Computed values

At the PBE level, ReCo (Pmma) shows a density ρ of 16.23 g/cm3, an E_compound − E_competing phases of -32 meV/atom, a cohesive energy (E_coh) of 6.51 eV atom⁻¹ and a total density of states (TDOS) at EF of 0.86 per eV per atom.
At the r²SCAN level, Sc4Pt6Ga7 (Im-3m, no. 229) shows a density ρ of 10.71 g/cm3, an E_compound − E_competing phases of 217 meV/atom, a cohesive energy (E_coh) of 4.94 eV atom⁻¹ and a total density of states (TDOS) at EF of 0.72 per eV per atom.
At the r²SCAN level, PdPb3 (Cmce) (no spin) shows a density ρ of 11.57 g/cm3, a cohesive energy (E_coh) of 3.32 eV atom⁻¹ and a total density of states (TDOS) at EF of 0.43 per eV per atom.
At the PBE level, MgZrCo4 (F-43m, no. 216) shows a density ρ of 7.25 g/cm3, an E_compound − E_competing phases of -44 meV/atom, a cohesive energy (E_coh) of 4.86 eV atom⁻¹ and a total density of states (TDOS) at EF of 1.16 per eV per atom.
According to r²SCAN, Ba4Mg2Fe2O11 (Amm2, no. 38) has a density ρ of 5.83 g/cm3, an E_compound − E_competing phases of 36 meV/atom and a cohesive energy (E_coh) of 5.16 eV atom⁻¹.
According to r2SCAN+rVV10, RbRa2SbBr2 (P-3m1, no. 164) has a density ρ of 5.19 g/cm3, an E_compound − E_competing phases of 27 meV/atom and a cohesive energy (E_coh) of 3.43 eV atom⁻¹.
At the r²SCAN level, SrSi6ON8 (Imm2, no. 44) shows a density ρ of 3.36 g/cm3, an E_compound − E_competing phases of 15 meV/atom and a cohesive energy (E_coh) of 5.95 eV atom⁻¹.
According to r2SCAN+U, LiMnCrO4 (Pmc21, no. 26) has a density ρ of 4.46 g/cm3 and an E_compound − E_competing phases of 65 meV/atom.
According to r²SCAN, CaMnSi (P4/nmm, no. 129) has a density ρ of 3.29 g/cm3, an E_compound − E_competing phases of -84 meV/atom and a cohesive energy (E_coh) of 3.85 eV atom⁻¹.
At the r²SCAN level, Li2BaSrP2 (P-3m1, no. 164) shows a density ρ of 3.48 g/cm3, an E_compound − E_competing phases of 1 meV/atom and a cohesive energy (E_coh) of 3.42 eV atom⁻¹.
According to r2SCAN+rVV10, SrMn2Sb2 (I4/mmm) has a density ρ of 5.63 g/cm3, an E_compound − E_competing phases of 10 meV/atom and a cohesive energy (E_coh) of 3.54 eV atom⁻¹.
According to r²SCAN, Nb3Au (Pm-3n) has a density ρ of 11.12 g/cm3, a cohesive energy (E_coh) of 5.81 eV atom⁻¹ and a total density of states (TDOS) at EF of 1.39 per eV per atom.
According to r²SCAN, Mn3Cr2S6 (P-3m1) has a density ρ of 3.89 g/cm3, an E_compound − E_competing phases of 100 meV/atom and a cohesive energy (E_coh) of 4.14 eV atom⁻¹.
At the r²SCAN level, GePO2F5 (I212121, no. 24) shows a density ρ of 3.20 g/cm3 and a cohesive energy (E_coh) of 4.42 eV atom⁻¹.
At the HSEsol level, SnTaSe2 (P63/mmc, no. 194) shows a density ρ of 8.40 g/cm3 and an E_compound − E_competing phases of 14 meV/atom.
At the PBE level, Ca4Be5B2N8 (Cmm2) (no spin) shows a density ρ of 2.71 g/cm3 and a cohesive energy (E_coh) of 5.33 eV atom⁻¹.
At the r2SCAN+U level, MgTiMo2O6 (Imm2) shows a density ρ of 5.12 g/cm3 and an E_compound − E_competing phases of 188 meV/atom.
According to r2SCAN+rVV10, GdThC2Br (Cm, no. 8) has a density ρ of 8.21 g/cm3, an E_compound − E_competing phases of 47 meV/atom, a cohesive energy (E_coh) of 6.42 eV atom⁻¹ and a total density of states (TDOS) at EF of 0.36 per eV per atom.
According to r²SCAN, LaOsO4 (C2/c, no. 15) has a density ρ of 8.49 g/cm3 and a cohesive energy (E_coh) of 6.11 eV atom⁻¹.
According to r2SCAN+rVV10, KBaAg2Te4 (P4mm, no. 99) has a density ρ of 6.11 g/cm3, an E_compound − E_competing phases of -21 meV/atom, a cohesive energy (E_coh) of 3.30 eV atom⁻¹ and a total density of states (TDOS) at EF of 0.30 per eV per atom.
At the r²SCAN level, CoBe3B2 (P6/mmm, no. 191) shows a density ρ of 4.12 g/cm3, a cohesive energy (E_coh) of 4.60 eV atom⁻¹ and a total density of states (TDOS) at EF of 0.30 per eV per atom.
At the r2SCAN+rVV10 level, CsVOF3 (P4212, no. 90) shows a density ρ of 4.51 g/cm3 and a cohesive energy (E_coh) of 4.97 eV atom⁻¹.
According to r2SCAN+rVV10, BaPbF6 (R-3, no. 148) has a density ρ of 6.52 g/cm3 and a cohesive energy (E_coh) of 4.34 eV atom⁻¹.
According to r²SCAN, TlAgSe (P63/mmc, no. 194) has a density ρ of 8.18 g/cm3, an E_compound − E_competing phases of 5 meV/atom, a cohesive energy (E_coh) of 2.80 eV atom⁻¹ and a total density of states (TDOS) at EF of 0.00 per eV per atom. In the lab, TlAgSe (TiNiSi type, Pnma) shows a density of 8.93 g/cm³ (X-ray diffraction).
At the PBE level, Li2SrSnSe4 (I-42m, no. 121) shows a density ρ of 4.26 g/cm3, an E_compound − E_competing phases of -2 meV/atom and a cohesive energy (E_coh) of 3.46 eV atom⁻¹.
According to r²SCAN, KFeF4 (R3m) has a density ρ of 3.35 g/cm3, an E_compound − E_competing phases of 35 meV/atom and a cohesive energy (E_coh) of 4.30 eV atom⁻¹.
At the r²SCAN level, PdPtGe (P4/nmm, no. 129) shows a density ρ of 13.03 g/cm3, an E_compound − E_competing phases of 36 meV/atom, a cohesive energy (E_coh) of 5.02 eV atom⁻¹ and a total density of states (TDOS) at EF of 0.16 per eV per atom.
At the r2SCAN+U level, RbAgNi2F6 (P4/mmm, no. 123) shows a density ρ of 5.45 g/cm3.
According to r²SCAN, LiCo2Se2 (Cmcm, no. 63) has a density ρ of 5.24 g/cm3, a cohesive energy (E_coh) of 3.53 eV atom⁻¹ and a total density of states (TDOS) at EF of 0.521 per eV per atom.
At the PBE level, Zr2MoRe3 (P63/mmc, no. 194) shows a density ρ of 13.01 g/cm3, an E_compound − E_competing phases of 5 meV/atom, a cohesive energy (E_coh) of 7.34 eV atom⁻¹ and a total density of states (TDOS) at EF of 0.99 per eV per atom.
At the r2SCAN+rVV10 level, Rb2CoO3 (Cmcm, no. 63) shows a density ρ of 4.76 g/cm3, an E_compound − E_competing phases of 40 meV/atom and a cohesive energy (E_coh) of 4.00 eV atom⁻¹.
According to PBE, ErHf2B6 (P6/mmm, no. 191) has a density ρ of 10.37 g/cm3, an E_compound − E_competing phases of -18 meV/atom and a total density of states (TDOS) at EF of 0.16 per eV per atom.